DFT results

compound	symmetry	case	functional	remark	result
L12 Pt3Ag	Pm-3m	Ir-on-Pt substitution, sublattice concentration 1/24	r2SCAN meta-GGA	-	lattice constant a 3.965 Å; mean distance from the doped site to its 12 nearest neighbours 2.785 Å; change in volume per atom -0.189 %
cubic Ge6 Rh7 Sc4	Im-3m	Si-on-Ge substitution, sublattice concentration 1/12	r2SCAN meta-GGA	-	lattice constant a 8.113 Å; mean distance from the doped site to its 5 nearest neighbours 2.465 Å; change in volume per atom -0.358 %
Ta4Ga2N	Pbam	-	r2SCAN meta-GGA	-	lattice constant a 7.205 Å; lattice constant b 9.864 Å; lattice constant c 3.039 Å
monoclinic Al5 Ga1 S6	Cm	-	r2SCAN+D3(BJ)	doubtful	lattice constant a 16.08 Å